Computed values

With r2SCAN meta-GGA, we obtain for tetragonal Be₃AgCu₄ (P4/mmm, No. 123) a volume of 10.8 Å³/atom. Calculations on monoclinic AuAgK₂Te₂ (C2/m, No. 12) with r2SCAN meta-GGA yield a volume of 37.9 Å³/atom. With r2SCAN meta-GGA, we obtain for Mn2CoAl3 (P4/mmm) a volume of 13.0 Å³/atom. Calculations on triclinic V₃Nb₅Al₁₆Li₈N₃₂ (P1, No. 1) with SCAN yield a volume of 11.0 Å³/atom.